DFT (PBEsol) gives a CsCl-type NiAl bicrystal with Si-for-Al substitution at its Σ5 (210)[001] symmetric tilt boundary (solute coverage 1.36 atoms/nm²) (remark: not checked against measurements) a ΔE<sub>seg</sub>, most stable site, referenced to the like site in bulk NiAl (negative for binding) of -0.24 eV.